AlY4As5 [I4/m] by BEEF-vdW (remark: doubtful: it includes the strain energy of another functional's geometry) => heat of formation -1.2 eV/atom
Rh2Sn3Pb [Fmm2] by PBEsol => heat of formation -0.4 eV/atom